Computed values

HISS predicts that strontium scandate (space group Ama2) (+1% biaxial strain in the (010) plane) has a computed Eg (direct) of 5.819 eV.
PBEsol gives Hf2NbV5S12 (space group P1) (+3.6% biaxial strain in the (001) plane) a computed Eg (direct) of 0.532 eV.